According to r²SCAN, TiRuRhZn [F-43m] has an interband ε2 (0.5 eV) of 89, an interband ε2 (0.75 eV) of 37, an interband ε2 (1 eV) of 10, an interband ε2 (1.25 eV) of 14, an interband ε2 (1.5 eV) of 24 and an interband ε2 (2 eV) of 20.